DFT results

Task: estimate the PBEsol result for Ni3PtSiGe [P-6m2, no. 187].
Answer: R(589 nm) 47.97 %, real refractive index (589 nm) 2.847 and real refractive index (193 nm) 2.126

Q: What does HLE17 give for CdHfF6 [P4/mmm] (-2.25% biaxial strain in the (001) plane) (remark: doubtful: differences from other cells or methods may come from unequal k-meshes, smearings or other settings)?
A: The R(589 nm) is 2.051 %, the real refractive index (589 nm) is 1.334 and the k at 589 nm is 0.002.